First-principles data

tantalum vanadium tungsten carbide TaV2W3C3 [P3m1, #156] by PET-OMat-S (machine-learned potential) -> formation energy from the elements -0.32 eV per atom